DFT results

* Sr2H3I in P-3m1: r2SCAN+rVV10 wavenumber of the lowest optical phonon at the Γ point 77 cm⁻¹, highest Γ-point phonon frequency including LO–TO splitting 1043 cm⁻¹, mean polar phonon frequency 159 cm⁻¹
* Hf₂SnC MAX phase in P6₃/mmc, no. 194: r2SCAN V/N 17.3 A^3/atom